{"formula": "Ag3Tl3P2", "sg": "R-3m", "xc": "r2SCAN+rVV10", "computed energy gap [eV]": 0.00}
{"formula": "BaSnS2", "sg": "P21/c", "xc": "HSE06", "computed minimum direct band gap [eV]": 2.44, "computed Eg (with SOC) [eV]": 2.31, "observed": "band gap 2.4 eV (monoclinic)"}
{"formula": "InAsSe", "sg": "C2/m", "case": "neutral Se vacancy, Se-rich", "xc": "r2SCAN+rVV10", "energy of formation [eV]": 2.26}
{"formula": "Gd2AgIn3(111) surface", "sg": "Pmm2", "xc": "RPBE", "ΔE_N (RPBE) [eV]": -1.05}